Computed values

When P substituting for Al at the Σ5 (310)[001] symmetric tilt grain boundary in RuAl with the CsCl structure (preferred segregation site, areal solute density 1/0.84 nm⁻²) is calculated with r²SCAN, the minimum P-Ru distance from the solute is 2.29 Å, the minimum P-Al distance from the solute is 2.80 Å, the Q_Bader(P solute) is -0.31 e and the Voronoi volume V_V of solute P is 12.0 Å3.